Q: What does r2SCAN+rVV10 give for a vacuum-separated HfO2 (010) slab containing 6 cation planes and constructed from the non-centrosymmetric orthorhombic structure (space group Pca2_1) (polar axis c, at +3% biaxial strain, bare) (remark: not checked against measurements; it may have no barrier to the lower form; only metastable)?
A: The surface stress along the cell's 5.19 Å edge (positive if tensile) is -2.46 N/m, the surface stress perpendicular to the cell's 5.19 Å edge (positive if tensile) is 1.73 N/m and the magnitude of the shear surface stress along the cell's 5.19 Å edge is 0.00 N/m.

Q: What does r2SCAN+rVV10 give for a substrate-free film of 10 cation layers cut parallel to (11-20) from a wurtzite-type GaN crystal (P63mc) (with 3 H2O taken up on each face per 29 Å² cell) (remark: not checked against measurements)?
A: The surface stress along the cell's 5.19 Å edge (positive if tensile) is 0.40 N/m, the surface stress perpendicular to the cell's 5.19 Å edge (positive if tensile) is 0.27 N/m and the magnitude of the shear surface stress along the cell's 5.19 Å edge is 0.25 N/m.